{"compound": "chlorine-passivated Si(100)-2×1 surface with one chlorine atom on each dimer atom", "system": "etch step (*Si)2(*SiCl)SiCl + H2O(g) + H2O(g) → (*Si)2(*SiCl)Si(OH) + HCl(g) + H2O(g) (H2O replacing Cl, with a second H2O as the proton's relay), in-plane cell area of 1.18 nm²", "method": "RPBE//r²SCAN+rVV10", "remark": "r2SCAN+rVV10 missed its lab check on barriers", "ΔE‡ relative to the initial state of the path [eV]": 0.50}
{"compound": "monoclinic zirconium oxide", "space_group": "P2_1/c, monoclinic", "system": "Sr_Zr center, total spin moment of 1 μB in the -1 charge state and 0 μB in the -2 charge state", "method": "DD-r²SCAN", "remark": "one charge is never the lowest (negative U); such values missed their lab check", "vertical photoluminescence energy for electron capture at charge -1 [eV]": 2.85}
{"compound": "SiH4/RhSi(011) (MnP-type, b < a < c setting, Si-terminated) with 12.6 Si/nm² preadsorbed", "system": "A = 1.58 nm²", "method": "RPBE//rev-vdW-DF2", "remark": "the same calculation in rev-vdW-DF2 missed its lab check on clean surfaces; the search may have missed a lower arrangement of the layer", "ΔE_ads (negative for stable adsorption) [eV]": 0.13}
{"compound": "cubic gallium(III) arsenide", "system": "Rh_Ga center, total spin moment of 2 μB in the 0 charge state and 3 μB in the -1 charge state", "method": "HISS", "remark": "the spin is unsure; such values missed their lab check", "vertical photoluminescence energy for electron capture at charge 0 [eV]": 0.92, "vertical optical ionization energy, electron to the conduction band, initial charge state -1 [eV]": 1.26, "photon energy of vertical emission on hole capture at charge -1, if radiative [eV]": 0.46, "vertical photoionization energy for hole emission from charge state 0 [eV]": 0.80}
{"compound": "amorphous indium gallium oxide with an atomic In:Ga ratio of 1:5", "system": "O atom (bonded to 3 Ga at 1.87 to 1.92 Å), defect-free quenched configuration #7", "method": "DFT-r2SCAN", "remark": "such values missed their lab check; a learned potential made the glass", "¹⁷O C_Q [MHz]": 5.62, "asymmetry parameter of the nuclear quadrupole interaction": 0.23}
{"compound": "chlorine transfer to the surface (SiCl4* → SiCl3* + Cl*) on Si-terminated NiSi2(111) with an initial Si adatom density of 13.0 nm⁻²", "system": "A = 1.15 nm²", "method": "harmonic transition-state theory on optB88-vdW//rev-vdW-DF2", "remark": "the same calculation in rev-vdW-DF2 missed its lab check on clean surfaces' barriers; the surface itself rearranges; the saddle is mainly another motion than the bond's breaking", "300 °C reverse rate constant per site at unit coverages, log10(k/s⁻¹)": -2.7}
{"compound": "baddeleyite-type hafnium dioxide", "system": "Sn_Hf-Lu_Hf associate, minimum-energy configuration at every charge state", "method": "DFT-HSE06", "remark": "not checked against measurements", "variation in defect formation energy with Fermi level at the top of the valence band, charge state -1, isotropic volume change of -1.5% [meV]": 124, "variation in defect formation energy with Fermi level at the top of the valence band, charge state -1, isotropic volume change of +1.5% [meV]": -117, "formation enthalpy change of the defect in charge state -1 with -2% equibiaxial strain in the (001) plane, Fermi energy at the valence-band edge [meV]": 192, "formation enthalpy change of the defect in charge state -1 with +2% equibiaxial strain in the (001) plane, Fermi energy at the valence-band edge [meV]": -168, "strain-induced shift in formation energy for charge state q = -1 with EF at the valence band maximum, uniaxial stress along [100], ε = -1% [meV]": 72, "strain-induced shift in formation energy for charge state q = -1 with EF at the valence band maximum, uniaxial stress along [100], ε = +1% [meV]": -73}
{"compound": "amorphous indium gallium zinc oxide with an atomic ratio of In:Ga:Zn = 4:1:1", "system": "O atom (neighbours Zn at 1.90 Å (which has 3 O), In at 2.11 Å (5 O), In at 2.14 Å (6 O), In at 2.46 Å (6 O); 2.28 Å from the defect) at an O vacancy (charge +2; the missing O was bonded to 2 In and 1 Zn; nearest metals In at 2.3 Å, Zn at 2.4 Å, In at 2.6 Å, Zn at 2.9 Å and In at 3.1 Å), spectrum broadened by 1 eV, photon energies calibrated using the experimental ZnO peak", "method": "r²SCAN with a full core hole", "remark": "such values missed their lab check; a learned potential made the glass", "O K-edge onset energy (σ = 0.25 Mb) [eV]": 531.57, "O K-edge XAS centroid (528–548 eV) [eV]": 538.42, "O K-edge NEXAFS peak position (1st of 3) [eV]": 533.4, "photon energy of O K-edge absorption peak 2 of 3 [eV]": 538.0, "O K-edge photoabsorption peak location (no. 3 of 3) [eV]": 544.4}
{"compound": "reaction of MoO(CH3O)3Cl with CH3OH to form MoO(CH3O)4 and HCl in the gas phase", "method": "r²SCAN-D4//ωB97X-D3(BJ)", "remark": "the same calculation in ωB97M-V missed its lab check on transition metals' reaction enthalpies", "molar reaction enthalpy ΔrH at T = 298 K [kJ/mol]": 23.3}
{"compound": "gas-phase ion-pair formation e⁻ + Co(tBu-dad)2 → Co(tBu-dad)⁺ + tBu-dad⁻ + e⁻", "system": "tBu-dad: 1,4-di-tert-butyl-1,4-diazabutadiene", "method": "ωB97M-V//ωB97X-D3(BJ)", "remark": "not checked against measurements; spin-contaminated", "thermochemical threshold at 0 K [eV]": 8.44}
{"compound": "one Sn adatom at the triangular-microfaceted B step of the Cu(111) surface", "method": "transition-state theory on r²SCAN+rVV10", "remark": "this method missed its lab check on barriers; only a scale, as the barrier is under 3 kT", "Γ_hop per path on the terrace at 25 °C [s⁻¹]": 2.1e+11, "Γ_hop per path on the terrace at 100 °C [s⁻¹]": 3e+11, "Γ_hop per path on the terrace at 250 °C [s⁻¹]": 4.4e+11, "Γ_hop per path on the terrace at 400 °C [s⁻¹]": 5.4e+11}
{"compound": "amorphous indium zinc oxide with an atomic In:Zn ratio of 2:1", "system": "O atom (bonded to 3 In and 1 Zn; 3.59 Å from the defect) at an O vacancy holding one H (charge +1; as H on metal; the missing O was bonded to 3 In and 1 Zn; nearest metals Zn at 2.0 Å, In at 2.1 Å, In at 2.2 Å, In at 2.8 Å and In at 3.5 Å)", "method": "HSE06 on r²SCAN geometries", "remark": "such values missed their lab check; a learned potential made the glass; the sign means little, as η is near 1", "¹⁷O C_Q [MHz]": -2.80}
{"compound": "•Ge≡Ge3 defect near the GeO2/Ge(110) interface", "system": "depth in Ge = 0.7 Å, relative to interface 2", "method": "DFT-HSE06", "remark": "one site in one model", "total spin moment in charge state -1 [μ_B]": 0.00, "shortest interatomic distance from the Ge atom to a bonded neighbor, Ge, charge state -1 [Å]": 2.491, "IAO-based partial atomic charge on Ge at total charge -1 [e]": -0.07}
{"compound": "gallium(III) nitride", "space_group": "F-43m, cubic", "system": "cleavage on the (110) plane, cleaved between atomic layers 1.59 Å apart, each surface terminated by both Ga and N", "method": "HSE06 on r²SCAN geometries", "remark": "not checked against measurements", "relaxed W_sep (1×1 cell, total for the two surfaces) [J m-2]": 3.86}
{"compound": "Co diffusion along the Σ5 (310)[001] symmetric tilt grain boundary in fcc Rh", "method": "RPBE", "remark": "the same calculation in r2SCAN missed its lab check; may depend on the cell's width", "activation energy for migration of the Co interstitial or interstitialcy along [001] [eV]": 1.36, "activation energy for migration of the Co interstitial or interstitialcy along [1-30] [eV]": 0.96}
{"compound": "amorphous Ga-Zn oxide (Ga:Zn = 2:1)", "system": "Ga atom (with a share of the trapped electrons; neighbours O at 1.83, 1.83 and 2.00 Å; nearest metal Ga at 2.42 Å; 1.48 Å from the defect) at an O vacancy with one H 3.6 Å away (charge -1; as H on metal; the missing O was bonded to 2 Ga and 1 Zn; the metals nearest to the vacant site are Ga at 1.5 Å, Ga at 1.6 Å, Zn at 2.1 Å, Ga at 3.2 Å and Ga at 3.2 Å)", "method": "HSE06 ΔSCF on r²SCAN geometries", "remark": "not checked against measurements; a learned potential made the glass; metals trap two of the electrons; includes a lasting rearrangement of the glass; without the cell's charged background, about 0.2 eV higher per unit of positive charge", "Ga 2p core-level shift (CLS) from the mean Ga binding energy in the pristine film [eV]": -0.90}
{"compound": "orthorhombic Hf0.5Zr0.5O2 between TiN(111) electrodes with 5.6 more O per nm²", "system": "Hf atom (bonded to 6 O at 2.01 to 2.31 Å and 1 F at 2.08 Å; bonded to the added F; 2.7 Å into the orthorhombic Hf0.5Zr0.5O2 from the electrode's outer plane that the polarization points towards) at F on O's site (3.8 Å into the orthorhombic Hf0.5Zr0.5O2 from the electrode's outer plane that the polarization points towards) in a stack", "method": "LAK ΔSCF on r²SCAN geometries", "remark": "atoms' shifts narrowly missed their lab check; one small model of the interface; the oxide has a head-to-head domain wall; without the defect, a final state screened by an electron from the metal, up to 1 eV under the poorly screened one; a final state screened by an electron from the metal, up to 1 eV under the poorly screened one; the frozen core made Hf's shifts 21% too large in test molecules", "Hf 4f BE shift vs. the same atom without the defect [eV]": -0.09}
{"compound": "amorphous In2O3", "system": "In atom (bonded to 6 O; 3.56 Å from the defect) at an O vacancy (charge +2; the missing O was bonded to 3 In; nearest metals In at 2.3 Å, In at 2.3 Å, In at 2.6 Å, In at 3.0 Å and In at 3.5 Å)", "method": "DFT-r2SCAN", "remark": "not checked against measurements; a learned potential made the glass; includes a lasting rearrangement of the glass; without the cell's charged background, about 0.2 eV higher per unit of positive charge; with the core hole its sign may differ", "initial-state In 1s binding energy relative to the average for indium in the defect-free film [eV]": 0.14, "initial-state ΔBE(In 1s) vs. the same atom without the defect [eV]": 0.06}
{"compound": "w-Zn0.67Mg0.33O with 4.17% Sc and 2.08% compensating vacancies on the cation sublattice", "system": "stress-free, one Zn29Mg16Sc2O48 SQS, homogeneous ferroelectric reversal along the path through the layered-hexagonal nonpolar reference", "method": "DFT-PBEsol", "remark": "not checked against measurements", "switching barrier Eb [meV per formula unit]": 32.4, "relative energy of the reversed state (initial state = 0, dopants not redistributed) [meV per formula unit]": 0.0}
{"compound": "gaseous SiHEt", "system": "name: ethylhydridosilicon", "method": "binary-encounter-Bethe (BEB) theory on G0W0 levels//ωB97X-D3(BJ)", "remark": "not checked against measurements", "electron-impact TICS at 10 eV [Å²]": 0.401, "electron-impact TICS at 12 eV [Å²]": 1.11, "electron-impact TICS at 15 eV [Å²]": 2.44, "electron-impact TICS at 20 eV [Å²]": 4.90, "electron-impact TICS at 30 eV [Å²]": 8.16, "electron-impact TICS at 50 eV [Å²]": 10.3}
{"compound": "reaction Ta(NH2)Cp(CO)2* → Ta(NH2)Cp(CO)* + CO* on N-terminated ε-TaN(10-11)", "method": "rev-vdW-DF2", "Ta-C bond length in the transition state (breaking bond) [Å]": 3.35, "abs(ν_imag) at the TS, rigid slab [1/cm]": 132, "Q_ads^TS (Bader, net) [e]": -1.72, "zero-point energy correction to the forward activation energy [eV]": -0.03}
{"compound": "α-quartz silicon dioxide", "space_group": "P3_221, trigonal", "system": "V_O-C_Si associate, N↑ − N↓ equivalent to 1 μB at q = +1 and 0 μB at q = 0, higher-lying local minimum at q = 0", "method": "DFT-r2SCAN", "remark": "one charge is never the lowest (negative U); from an extrapolated curve; such values missed their lab check", "relaxation energy in charge state +1, from the equilibrium geometry of charge state 0 [eV]": 3.09}
{"compound": "amorphous indium gallium zinc oxide with an atomic ratio of In:Ga:Zn = 5:1:3", "system": "O atom (bonded to 1 In, 1 Ga and 2 Zn; 2.88 Å from the defect) at interstitial H (charge -1; as H on metal; nearest metals In at 1.8 Å, In at 2.0 Å, Zn at 2.5 Å, Zn at 2.7 Å and In at 2.9 Å)", "method": "DFT-r2SCAN", "remark": "such values missed their lab check; a learned potential made the glass; usually not the lowest form at this charge", "¹⁷O C_Q [MHz]": -1.51, "asymmetry parameter of the nuclear quadrupole interaction": 0.61}
{"compound": "ZrSSe (S-Zr-Se from the top) on SnS2 in the AbC AbC stacking", "system": "stacking notation starts at the bottom, capitals mark anions, common in-plane lattice imposed on the layers", "method": "rev-vdW-DF2 with spin-orbit coupling", "remark": "not checked against measurements", "calculated band-gap energy [eV]": 0.37}